DFT results

Compound, System, Theory, Remark, Result
decomposition of surface-bound CH3CH2I to surface-bound CH3CHI and H on Mo(110) with 10.7 coadsorbed F atoms per nm², 1.12 nm² of surface per periodic cell, RPBE//rev-vdW-DF2, "the layer has a lower arrangement that the search missed; the layer rearranges into a higher form than its reference, and a lower one may exist; any barrier to entering the layer is left out", energy of the transition state relative to the gas-phase reactant 1.56 eV
the reaction (CH3)3CNH2* → CH3C(CH2)(CH3)NH2* + H* on Rh(111) precovered with 1.3 hfac per nm², "1.57 nm² cell, hfac: hexafluoroacetylacetonate", optB88-vdW//rev-vdW-DF2, the same calculation in rev-vdW-DF2 missed its lab check on clean surfaces' barriers; any barrier to entering the layer is left out, energy of the transition state relative to the gas-phase reactant -1.24 eV
acac ligand detachment from Ru(acac)3* to give Ru(acac)2* + acac* on Ru(10-15) with H preadsorbed at 8.9 × 10¹⁴ atoms/cm², "1.69 nm² cell, acac: acetylacetonate", RPBE//rev-vdW-DF2, -, "energy of the transition state relative to the gas-phase reactant 1.38 eV; energy of the transition state less that on the clean surface, both relative to the gas 1.86 eV"
"loss of one H atom from adsorbed IrH(PF3)4 to the Ir(111) surface, leaving Ir(PF3)4* and H*, at a CO precoverage of 5.6 per nm²", 1.61 nm² of surface per periodic cell, optB88-vdW//rev-vdW-DF2, "the same calculation in rev-vdW-DF2 missed its lab check on clean surfaces' barriers; the barrier may be too high, as the path starts above the reactants' lowest state", energy of the transition state relative to the gas-phase reactant 0.35 eV